## Ba4Zr2TiNbO12 (I4/mmm, no. 139)
DFT (PBE) results
energy of mixing from Ba2ZrTiO6 and Ba2ZrNbO6 in the P4/mmm structure: -5.314 meV/atom